Crystal & Space group & Theory & Bulk modulus [GPa] \\
\hline
BaHfN$_{2}$ & I-42d & r2SCAN & 90 \\
SrPtAuAl5 & Imm2 & r2SCAN & 90 \\
(C2H10N2)(C4H2O4) & P-1 & r2SCAN+rVV10 & 28 \\
Ta3V3Sb2 & R32 & r2SCAN & 190 \\
Sc6RuRh & I4/mmm & r2SCAN & 79 \\
Co$_{5}$Ga$_{3}$ & Cmmm & r2SCAN & 192 \\
LiMo$_{2}$O$_{8}$Tl$_{3}$ & P6$_{3}$mc & r2SCAN & 36 \\
Y2MoCrC3 & Cm & r2SCAN & 151 \\
AgAl$_{2}$Mg & Cmcm & r2SCAN & 80 \\
ordered ZrPdCuGa$_{0.5}$Al$_{0.5}$ & P-4m2 & r2SCAN & 151 \\
P$_{2}$S$_{6}$Zn$_{2}$ & C2/m & r2SCAN+rVV10 & 36 \\
NbNi$_{4}$P$_{4}$Ti$_{4}$ & I4/m & r2SCAN & 201 \\
Cu$_{5}$Fe & C2/m & r2SCAN & 160 \\
LiSmSn & P6$_{3}$mc & r2SCAN & 55 \\
Cu$_{3}$GeMg$_{2}$ & R-3m & r2SCAN & 102 \\
Ga$_{3}$Pt$_{2}$Sc$_{3}$ & P-62m & r2SCAN & 108 \\
K4Eu2UGe4O16 & P-1 & r2SCAN & 66 \\
Ag$_{6}$Ca$_{5}$La & Cmmm & r2SCAN & 43 \\
Tb(SO4)(OH) & P21/c & r2SCAN & 71 \\
Ge$_{2}$SbTi$_{6}$ & P-62m & r2SCAN & 132 \\
AgErO$_{8}$W$_{2}$ & C2/m & r2SCAN & 122 \\
In$_{6}$LaNi & P4/mmm & r2SCAN & 65 \\
CuP$_{2}$PdSr & I-4m2 & r2SCAN & 103 \\
Ti2Nb2C3 & C2/m & r2SCAN & 220 \\